hydroxylated monoclinic ZrO2(-111), with 4.5 bridging OH per nm², surface Zr atom (bonded to 6 O and H; 1.3 Å below the adsorbate-free surface's top heavy atom) beside reacted B2H6 (rearranged), coverage 0.75 per nm²; r²SCAN on r²SCAN+rVV10 geometries (remark: other products may be lower); Bader charge of Zr (ground state): 2.63 e; Bader charge of Zr (with the core hole, counting its charge): 2.67 e